Simulation summary

| crystal | system | method | remark | result |
|---|---|---|---|---|
| bare tungsten(110) | reaction Ta(NtBu)(NMe2)3 → C10H26N4Ta* + H* (by C-H scission; Ta(NtBu)(NMe2)3 = (tert-butylimido)tris(dimethylamido)tantalum) at a full inhibitor layer of aniline (bound by aniline → C6H6N* + ½ H2; 2.7 per nm²), 1.48 nm² cell, gas at 10 Pa | transition-state theory on optB88-vdW//r2SCAN+rVV10 | not checked against measurements; an unconfirmed saddle; the inhibitors move aside, over an unknown barrier; with estimated vibrations | Arrhenius activation energy of the reaction from the adsorbed state at 250 °C 1.03 eV; log10 of the forward rate constant from the adsorbed state (s⁻¹) at 250 °C -0.8; log10 of the reactive uptake coefficient at 250 °C -10.2 |
| a-HfO2 with a surface OH coverage of 6.7 per nm² | reaction [C4H7O2]* + Hf(NMe2)4 → NMe2* + [C4H7O2]Hf(NMe2)3* (Hf(NMe2)4 = tetrakis(dimethylamido)hafnium) at a full inhibitor layer of butanoic acid (bound by nPrCOOH + OH* → C4H7O2* + H2O; 5.0 per nm²), 1.19 nm² cell, gas at 10 Pa | transition-state theory on r2SCAN+rVV10 | not checked against measurements; from a constrained structure, not a true saddle; one patch of a glass that a learned potential made; with estimated vibrations | Arrhenius activation energy of the reaction from the adsorbed state at 250 °C 3.23 eV; log10 of the pre-exponential factor for the reaction from the adsorbed state in s⁻¹ at 250 °C 7.5; log10 of the forward rate constant from the adsorbed state (s⁻¹) at 250 °C -23.6; log10 of the reactive uptake coefficient at 250 °C -37.0 |
| α-cristobalite SiO2(101) surface with 4.9 Si-H groups per nm² | reaction Si-H* + Mo(PhEt)2 → Si-Mo(PhEt)(PhEt·H)* (Mo(PhEt)2 = bis(ethylbenzene)molybdenum), 1.63 nm² cell, gas at 10 Pa | transition-state theory on HSE06-D3(BJ)//r2SCAN+rVV10 | r2SCAN+rVV10 missed its lab check on sticking probabilities; a lower path may exist; the saddle may be that of another motion; with estimated vibrations | Arrhenius activation energy of the reaction from the adsorbed state at 250 °C 1.90 eV; log10 of the forward rate constant from the adsorbed state (s⁻¹) at 250 °C -4.4; log10 of the forward turnover frequency in s⁻¹ at 250 °C, neglecting the reverse reaction -12.1 |
| pristine (100) surface of TiN | reaction RuCpEt(CO)2 → Ru(C5H5)(CO)2* + Et* (RuCpEt(CO)2 = dicarbonyl(cyclopentadienyl)(ethyl)ruthenium) at a full inhibitor layer of acetic acid (bound by AcOH → C2H3O2* + ½ H2; 5.6 per nm²), less one molecule per cell,, 1.78 nm² cell, gas at 10 Pa | transition-state theory on optB88-vdW//r2SCAN+rVV10 | not checked against measurements; with estimated vibrations | Arrhenius activation energy of the reaction from the adsorbed state at 250 °C 1.66 eV; log10 of the forward rate constant from the adsorbed state (s⁻¹) at 250 °C -2.3; log10 of the reverse rate constant in s⁻¹ at 250 °C 6.5; log10 of the forward turnover frequency in s⁻¹ at 250 °C, neglecting the reverse reaction -4.1 |
| bare copper(111) | reaction RuO4 → RuO3* + O* at a full inhibitor layer of butyl(dimethylamino)dimethylsilane (bound by SiMe2(nBu)(NMe2) → SiC8H20N* + ½ H2; 1.3 per nm²), 1.48 nm² cell, gas at 10 Pa | transition-state theory on rev-vdW-DF2//r2SCAN+rVV10 | not checked against measurements; with estimated vibrations | Arrhenius activation energy of the reaction from the adsorbed state at 250 °C 1.18 eV; log10 of the forward rate constant from the adsorbed state (s⁻¹) at 250 °C 1.9; log10 of the reverse rate constant in s⁻¹ at 250 °C 12.3; log10 of the forward turnover frequency in s⁻¹ at 250 °C, neglecting the reverse reaction 1.9 |
| a-Al2O3 with a surface OH coverage of 7.2 per nm² | reaction O-H* + MoO2Cl2 → O-MoO2Cl* + HCl at a full inhibitor layer of butylsilane (bound by SiH3(nBu) + H* → SiC4H11* + H2; 2.7 per nm²), 1.11 nm² cell, gas at 10 Pa | transition-state theory on rev-vdW-DF2//r2SCAN+rVV10 | not checked against measurements; one patch of a glass that a learned potential made; the slab has a lower form; with estimated vibrations | Arrhenius activation energy of the reaction from the adsorbed state at 400 °C 0.39 eV; log10 of the forward rate constant from the adsorbed state (s⁻¹) at 400 °C 10.3; log10 of the reverse rate constant in s⁻¹ at 400 °C 10.5; log10 of the reactive uptake coefficient at 400 °C -3.2 |
| amorphous MoO3 slab with a surface OH density of 4.1 per nm², modeling the native oxide on molybdenum | reaction O-H* + MoO2Cl2 → O-MoO2Cl* + HCl at a full inhibitor layer of acetic acid (bound by AcOH + OH* → C2H3O2* + H2O; 4.1 per nm²), less one molecule per cell,, 1.46 nm² cell, gas at 10 Pa | transition-state theory on r2SCAN+rVV10 | not checked against measurements; a structure isn't fully relaxed; from a constrained structure, not a true saddle; one patch of a glass that a learned potential made; the reference layer relaxed to a lower form; with estimated vibrations | Arrhenius activation energy of the reaction from the adsorbed state at 400 °C 0.44 eV; log10 of the pre-exponential factor for the reaction from the adsorbed state in s⁻¹ at 400 °C 13.2; log10 of the forward rate constant from the adsorbed state (s⁻¹) at 400 °C 10.0; log10 of the reactive uptake coefficient at 400 °C -3.5 |
| bare ruthenium(0001) | reaction HfCp(NMe2)3 → C11H22HfN3* + H* (by C-H scission; HfCp(NMe2)3 = (cyclopentadienyl)tris(dimethylamido)hafnium) at a full inhibitor layer of butyl(dimethylamino)dimethylsilane (bound by SiMe2(nBu)(NMe2) → SiC8H20N* + ½ H2; 1.9 per nm²), less one molecule per cell,, 1.57 nm² cell, gas at 10 Pa | transition-state theory on rev-vdW-DF2//r2SCAN+rVV10 | not checked against measurements; an unconfirmed saddle; the inhibitors move aside, over an unknown barrier; with estimated vibrations | Arrhenius activation energy of the reaction from the adsorbed state at 250 °C 0.57 eV; log10 of the forward rate constant from the adsorbed state (s⁻¹) at 250 °C 7.6; log10 of the reverse rate constant in s⁻¹ at 250 °C 5.5; log10 of the reactive uptake coefficient at 250 °C -0.2 |